* Hf2MoWS4Te4 in Cm: rev-vdW-DF2 formation enthalpy -0.76 eV atom⁻¹
* Ti2VS4Te2 in C2/m: rev-vdW-DF2 formation enthalpy -1.07 eV atom⁻¹
* W5As4 in I4/m: r2SCAN+SOC (remark: doubtful: it includes the strain energy of another functional's geometry) formation enthalpy -0.02 eV atom⁻¹
* Hf5S5Se3Te2 in Cm: optPBE-vdW (remark: doubtful: it includes the strain energy of another functional's geometry) formation enthalpy -1.44 eV atom⁻¹
* SnPt2S2Se4 in C2/m, freestanding sheet, 1-layer slab: TM (remark: doubtful: it includes the strain energy of another functional's geometry) formation enthalpy -0.41 eV atom⁻¹
* ruthenium diselenide in C2/m: rMS-RPBEl (remark: doubtful: it includes the strain energy of another functional's geometry) formation enthalpy -0.25 eV atom⁻¹ [measured: RuSe2 (Pa-3): formation enthalpy = -0.5892 eV/atom]
* Ba3Nb2SnO9 in P-3m1: r2SCAN meta-GGA formation enthalpy -2.91 eV atom⁻¹
* In4Se5S3 in Cm: DFT-LDA (remark: doubtful: it includes the strain energy of another functional's geometry) formation enthalpy -0.37 eV atom⁻¹
* Ca3Mg2Ga4 in C2/m: DFT-LDA (remark: doubtful: it includes the strain energy of another functional's geometry) formation enthalpy -0.43 eV atom⁻¹
* Sc2AsS in R-3m: optB86b-vdW (remark: doubtful: it includes the strain energy of another functional's geometry) formation enthalpy -1.77 eV atom⁻¹
* thenardite-type cadmium orthosilicate: MACE-MPA-0 (machine-learned potential) formation enthalpy -1.98 eV atom⁻¹
* Li2SnPb3Cl10 in P1: DFT (PBEsol) formation enthalpy -1.29 eV atom⁻¹
* Fe2Pt2Ni3 in I4/mmm: r2SCAN meta-GGA (remark: doubtful: it includes the strain energy of another functional's geometry) formation enthalpy -0.09 eV atom⁻¹
* Nb2CrFe3 in P63/mmc: r2SCAN meta-GGA (remark: doubtful) formation enthalpy 0.04 eV atom⁻¹
* Ag6NbSbSe6Te2 in R3m: r2SCAN meta-GGA formation enthalpy -0.23 eV atom⁻¹
* SbSeO in C2, freestanding sheet, 1-layer slab: MACE-MPA-0+D3(BJ) (machine-learned potential) formation enthalpy -0.71 eV atom⁻¹
* La2SeF2Cl2 in R-3m, freestanding sheet, 1-layer slab: PET-MAD-S 1.6+D3(BJ) (machine-learned potential) formation enthalpy -3.36 eV atom⁻¹
* TiS5 in Cmcm, sheet, 1 layer: DFT-LDA (remark: doubtful: it includes the strain energy of another functional's geometry) formation enthalpy -0.85 eV atom⁻¹
* LaRhNiGa2 in P4/nmm: BEEF-vdW (remark: doubtful: it includes the strain energy of another functional's geometry) formation enthalpy -0.70 eV atom⁻¹
* Nb5TiC6 in C2/m: PET-OMat-S (machine-learned potential) formation enthalpy -0.60 eV atom⁻¹
* Mg4CuAu2Ge in C2/m: PET-OMat-S (machine-learned potential) formation enthalpy -0.36 eV atom⁻¹
* SrCaHfBiO6 in Cm: optPBE-vdW (remark: doubtful: it includes the strain energy of another functional's geometry) formation enthalpy -2.79 eV atom⁻¹
* AgSeF5 in Cc: HSE06 hybrid DFT formation enthalpy -1.56 eV atom⁻¹
* Sc2Ag2Ti2Se5S3 in Cm: r2SCAN meta-GGA formation enthalpy -1.34 eV atom⁻¹